1. the gas-phase dissociative electron attachment e⁻ + PEt → P⁻ + C2H5: r2SCAN-D4//ωB97X-D3(BJ) (remark: not checked against measurements) thermochemical threshold at 0 K 1.75 eV
2. gaseous Ta(OEt)3⁻, doublet, anion of: triethoxotantalum: ωB97X-D3(BJ) (remark: the ion is at best metastable) zero-point energy 5.687 eV
3. individual W adatom on the (2×1) reconstruction of Si(100) with all dimer atoms singly F-terminated, surface reaction allowed: r2SCAN+rVV10 (remark: this method missed its lab check; it reacts with the surface, and a lower structure may well be missing) adatom binding energy Eb, free-atom reference (positive = bound) 4.60 eV
4. amorphous InGaZnO4 of low density (4.75 g/cm³), Ga atom (neighbours O at 1.79, 1.85, 1.86 and 1.94 Å; nearest metal Zn at 2.76 Å; 1.73 Å from the defect) at an O vacancy (charge +2; the missing O was bonded to 2 In and 1 Ga; nearest metals Ga at 1.7 Å, In at 2.5 Å, In at 2.7 Å, Zn at 3.1 Å and In at 3.4 Å): r2SCAN ΔSCF (remark: not checked against measurements; a learned potential made the glass; without the cell's charged background, about 0.2 eV higher per unit of positive charge) ΔBE(Ga 2p) relative to the Ga mean in the defect-free film 0.56 eV
5. first intermediate in the aqueous cleavage of the Ge-O bond of Ge(OH)3-OSi(OH)3 (a cluster model of SiGe's oxide) by H3PO4, 3 further explicit waters, etchant at 1 mol/L, associative path; at this point: adduct: B3LYP-D4/C-PCM Ge–O(leaving group) distance 1.789 Å
6. cyclo[C(CHC)CCHCHCH]_ads → cyclo[C(CHC)CCCHCH]_ads + H_ads at the iridium (111) surface: harmonic transition-state theory on RPBE//rev-vdW-DF2 base-10 logarithm of the forward reaction rate constant in s⁻¹ at 200 °C 6.3, base-10 logarithm of the forward reaction rate constant in s⁻¹ at 300 °C 7.8, base-10 logarithm of the forward reaction rate constant in s⁻¹ at 400 °C 8.8, log10 of the reverse rate coefficient in s⁻¹ per surface site at 300 °C, for unit coverages of the reacting species 6.3
7. NH2/NH-terminated amorphous Si3N4 (4.3 NH2/nm², 4.3 NH/nm²), reaction N-H* + HfCl4 → N-HfCl3* + HCl at a full inhibitor layer of dichlorodimethylsilane (bound by SiMe2Cl2 + H* → SiC2H6Cl* + HCl; 2.6 per nm²), less one molecule per cell,, in-plane cell area 1.16 nm², pressure of the gas 10 Pa: transition-state theory on optB88-vdW//r2SCAN+rVV10 (remark: not checked against measurements; from a constrained structure, not a true saddle; its edge-sharing tetrahedra may be unusually reactive; one patch of a glass that a learned potential made; the products lie above the transition state; the slab has a lower form; with estimated vibrations) Arrhenius activation energy for reaction from the adsorbed state (250 °C) 1.09 eV, base-10 logarithm of the unimolecular rate constant from the adsorbed state in s⁻¹ at 250 °C 2.6, log10 of the reactive sticking probability at 250 °C -1.4
8. gaseous WOCl4(C2H4), name: tetrachloro(ethylene)oxotungsten: ωB97M-V without VV10//ωB97X-D3(BJ) dipole moment μ 2.25 D
9. the reaction cyclo[CH(SiI)CHCHCHCH]* → (Cp)* + SiI* on Sc/Si-terminated ScSi(010) (axes c < a < b): harmonic transition-state theory on rev-vdW-DF2 (remark: this method missed its lab check on barriers; the program warned about an electronic state; the path may rise further; a lower path, on which other bonds change too, may exist; the barrier may be far too high, as the path may not begin at the reactant's lowest pose; only an estimate, as no saddle converged) log10 of the reverse rate coefficient in s⁻¹ per surface site at 300 °C, for unit coverages of the reacting species -12.1
10. Si36O75H6 model of amorphous SiO2 with a 1:6 OH-to-Si ratio, one HCl molecule: transition-state theory on rev-vdW-DF2 on r2SCAN+rVV10 geometries (remark: not checked against measurements; the glass is a bond-switching model; uncertain by an order of magnitude or more; a real film may be far more permeable; in some cells the top is approximate, as no saddle converged, or a lower path may be missing) log10 P (P in mol m⁻¹ s⁻¹ Pa⁻¹, dilute gas, 200 °C, median of 5 cells) -23.6, log10 P (P in mol m⁻¹ s⁻¹ Pa⁻¹, dilute gas, 400 °C, median of 5 cells) -21.1
11. hydroxylated α-Al2O3(0001) surface with 15.3 bridging OH groups per nm², F atom (bonded to 2 Al of the surface) of reacted SnF4 (split into F3HOSn (with OH from the slab, on O) and F (on Al)), surface concentration Γ = 0.73 nm⁻²: HSE06 ΔSCF on r2SCAN+rVV10 geometries (remark: not checked against measurements; other products may be lower) F 1s binding energy shift relative to F bonded to Sn in gas-phase SnF4 -3.57 eV
12. CHFClI⁺ → F⁺ + CHClI in the gas phase: ωB97M-V//ωB97X-D3(BJ) (remark: not checked against measurements) dissociation energy D_0 12.15 eV
13. a free-standing (01-12) film of 8 cation layers cut from α (corundum, R-3c) Ga2O3, indexed on a 5.0 × 5.0 × 13.4 Å cell, with 1 HF taken up on each face per 27 Å² cell: r2SCAN on r2SCAN+rVV10 geometries (remark: not checked against measurements) surface energy σ (mean of both faces, relative to the crystal and free HF at 0 K) 0.44 J m-2, energy relative to the bulk β (C2/m) phase and free HF at 0 K 119.4 meV per cation, energy of the crystal that it was cut from relative to the bulk β (C2/m) phase 28.6 meV per cation, reaction energy per HF taken up by the bare film (negative if exothermic) -1.821 eV
14. the reaction MoO2Br2* → MoOBr2* + O* on Mo(110) precovered with 10.7 Si per nm², 1.12 nm² cell: optB88-vdW//rev-vdW-DF2 (remark: the same calculation in rev-vdW-DF2 missed its lab check on clean surfaces' barriers; the barrier may be far too high, as the path may not begin at the reactant's lowest pose; only an estimate, as no saddle converged) transition-state energy referenced to the vapor-phase reactant -1.49 eV, ΔETS relative to the clean surface (gas-phase reference for both) 3.54 eV
15. the gas-phase dissociative electron attachment e⁻ + MoO2(NMe2) → MoO(NMe2) + O⁻: PBE0-D3(BJ)//ωB97X-D3(BJ) (remark: not checked against measurements) thermochemical threshold at 0 K 5.07 eV
16. methylated amorphous SiO2 (a model of SiOCH), with 2.8 Si-CH3 and 1.4 OH per nm², reaction O-H* + HfCp(OMe)3 → O-Hf(OMe)3* + CpH (HfCp(OMe)3 = (cyclopentadienyl)trimethoxohafnium), 1.45 nm² cell: rev-vdW-DF2//r2SCAN+rVV10 (remark: not checked against measurements; one patch of a glass that a learned potential made; the slab may have a lower form) reaction energy from the separated reactants to the adsorbed products -0.56 eV, reaction energy including product desorption, relative to the separated reactants -0.30 eV, energy of the separated products relative to the separated reactants, with surface annealing -0.66 eV, desorption energy E_des of the gas-phase product 0.25 eV